Simulation summary

According to PBE+D3(BJ), substitutional Pb on the In site (PbIn) in ordered In0.5Ga0.5Se (space group No. 187) (1 out of 8) has a cell length a of 3.912 angstrom, a cell length c of 16.49 angstrom, an average distance from the dopant site to its 4 nearest neighbors of 2.831 angstrom and a volume change per atom of 1.090 %. According to LAK, S substituting for B in alpha-MoB2 (space group P6/mmm) (1 in 16) has an average DOS within approximately ±0.4 eV of the Fermi level of 0.250 states/eV per atom. At the PBE level, the (001) surface of galena (PbS) (space group Fm-3m) (11.8 Å film) shows an electron affinity (EA) of 3.16 eV. Experimentally, PbS (Fm-3m) has an electron affinity of 4.6 eV (300 K). According to PET-MAD-S 1.6+D3(BJ) (machine-learned potential), ordered Ba0.5Sr0.5F2 (space group No. 123) has a V/N of 17.8 Å3/atom. At the LDA level, In2AlGaSb4 (space group No. 6) (remark: doubtful) shows an elastic Debye temperature θD of 226.2 K. According to LAK, a neutral Th vacancy defect (VTh) in ThGeSe (space group No. 139) (cell size N_atoms = 30) (remark: doubtful) has an average DOS within approximately ±0.4 eV of the Fermi level of 0.288 states/eV per atom. According to PBEsol, the L12 FeNi3(111) surface (thickness t = 4.0 Å) (remark: doubtful) has a degree of spin polarisation around EF of -74.09 %. At the r²SCAN level, the (0001) surface of SnO2 (space group P3121) (10.4 Å film) shows an electron affinity (EA) of 5.46 eV. When SnO2 (P42/mnm) is measured, the electron affinity is 4.5 eV. At the PET-OMat-S (machine-learned potential) level, the BaMn2P2(101) surface (space group No. 139) (thickness t = 7.2 Å) shows a surface energy σ of 1.07 J/m². According to vdW-DF-C09, TiMoN (space group No. 109) (remark: doubtful: it includes the strain energy of another functional's geometry) has a ΔHf of -1.14 eV/atom. At the r²SCAN level, a slab model of the (010) surface of KO3Cl (thickness t ≈ 11 Å) shows an electron affinity (EA) of 1.41 eV. At the r²SCAN level, a 2D sheet of ordered In0.5Ga0.5S (remark: doubtful: it includes the strain energy of another functional's geometry) shows a mixing energy relative to isostructural GaS and InS sheets of 13.27 meV per atom.